We ran DFT (PBEsol) on hexagonal HgZr4N3 [P63/mmc] and found that its total magnetic moment per atom is 0.00 μ_B/atom.